Computed values

Calculations on a (110) slab of LiMg2Ga intermetallic in No. 225 (6.9 Å film) with LDA yield a surface energy of 0.74 J/m².
Calculations on a (10-10) slab of C14 TiFe2 (7.9 Å film) with MACE-MPA-0 (machine-learned potential) yield a surface energy of 2.61 J/m².
Calculations on the (100) surface of HfGeO4 in Cmmm (12.9 Å film) with LDA yield a surface energy of 1.20 J/m².
Calculations on a (010) slab of Hg2ZnSSe2 in No. 8 (4.2 Å film) with PBE yield a surface energy of 0.13 J/m².